DFT results

Within transition-state theory on rev-vdW-DF2//r²SCAN+rVV10 (no better than guessing on published processes), the initial uptake of PCl3 with no inhibitor on bare Si0.5Ge0.5(100), with buckled dimers (p(2×2)) versus amorphous SiO2 with 4.1 OH per nm² (precursor at 10 Pa) (remark: this method missed its lab check on sticking probabilities; first steps on ideal surfaces, not a film's selectivity; one patch of a glass that a learned potential made; the limits are for a further step that takes 1 s or no time; the slab has a lower form; this approach missed its lab check on selectivity; uptake on bare SiGe may be too high) is found to have a lower limit of the log10 uptake rate ratio (bare SiGe to SiO2) at 600 °C of 5.9 and an upper bound of the log10 uptake rate on bare SiGe relative to SiO2 at 600 °C of 8.3.